Formula	Symmetry	Method	Average P-site bond length (3 nearest neighbors) [angstrom]
P2Se5	No. 12	rev-vdW-DF2	2.367
SiGe2P4	No. 11	r²SCAN	2.306